trigonal Sn2FeBa3O9 (P-3m1), neutral native O interstitial (O(i)), periodic cell with 30 atoms
functional: HSE
total magnetization of the cell: 8 Bohr magnetons